compound, symmetry, theory, result
BaWGe, #129, PBE, density ρ 7.388 g/cm³; average nearest-neighbor distance ⟨d_NN⟩ 2.847 angstrom; unit-cell edge length a 3.956 angstrom; lattice parameter c 11.31 angstrom; average of the 4 shortest interatomic distances from the W site 2.664 angstrom
ScFeTa2O8, #44, PBE, density ρ 6.915 g/cm³; average nearest-neighbor distance ⟨d_NN⟩ 1.991 angstrom; unit-cell edge length a 6.712 angstrom; unit-cell parameter b 6.771 angstrom; lattice parameter c 6.242 angstrom; average of the 6 shortest interatomic distances from the Fe site 2.061 angstrom
TaSnS4, #164, PBE+D3(BJ), density ρ 5.789 g/cm³; average nearest-neighbor distance ⟨d_NN⟩ 2.518 angstrom; unit-cell edge length a 3.502 angstrom; lattice parameter c 11.55 angstrom; average of the 6 shortest interatomic distances from the Ta site 2.498 angstrom
ordered Hf0.25Zr0.75Se2, #12, r²SCAN, density ρ 5.750 g/cm³; average nearest-neighbor distance ⟨d_NN⟩ 2.678 angstrom; unit-cell edge length a 16.27 angstrom; unit-cell parameter b 3.859 angstrom; lattice parameter c 12.16 angstrom; lattice parameter β (conventional cell) 124.9 degrees